1. monoclinic YLaGeO5 (No. 7), neutral interstitial H atom, supercell size: 32 atoms: r²SCAN largest shift of a host atom 0.851 Å
2. (100)-oriented Ni$_{2}$Si$_{2}$Y surface (I4/mmm), 7.9 Å thick film: GGA-PBEsol surface energy 2.02 J/m2
3. NbP (niobium phosphide) (I4$_{1}$md), (110) surface plane, 4.7 Å thick film: GGA-PBEsol mean distance to the nearest neighbour 2.482 Å, distance between the film's outermost nuclei 3.767 Å, shortest distance between two atoms 2.451 Å
4. B$_{6}$C$_{3}$S$_{2}$Se, atomically thin sheet: GGA-PBEsol (remark: doubtful) electron affinity 3.69 eV
5. S$_{2}$Se$_{2}$VW, atomically thin sheet: r²SCAN energy of mixing from WVS4 and WVSe4 as such sheets 3.788 meV/atom
6. Hf$_{3}$S$_{2}$Se$_{2}$Te$_{4}$Zr (Cm): LDA density of states within about 0.4 eV of the Fermi level 0.227 states/eV per atom
7. MoSe$_{2}$Te$_{2}$W (Pm), Ta-for-Mo substitution (TaMo), site fraction 1/4: rev-vdW-DF2 lattice constant a 5.945 Å, lattice constant b 3.442 Å, lattice constant c 7.090 Å, mean distance from the doped site to its 6 nearest neighbours 2.677 Å, change in volume per atom 0.309 %
8. (100)-oriented ordered Cd$_{0.2}$Zn$_{0.8}$Se surface (I-4m2), 4.1 Å thick film: GGA-PBE ionization energy 5.69 eV
9. PbSb2O6 (P-31m), Sn substituting for Sb, 1 in 12: r²SCAN (remark: doubtful) substitution energy 0.94 eV
10. Nb (Im-3m): GGA-PBE (remark: doubtful) density of states within about 0.4 eV of the Fermi level 1.407 states/eV per atom
11. (100)-oriented B19 IrW surface, 8.9 Å thick film: GGA-PBEsol density of states within about 0.2 eV of the Fermi level 0.804 states/eV per atom
12. ordered Hf$_{0.5}$Zr$_{0.5}$O$_{2}$ (P-4m2), neutral Zr monovacancy (VZr), 48-atom host supercell, chemical potentials taken from the elemental phases: MACE-MPA-0 (machine-learned potential) formation energy 15.10 eV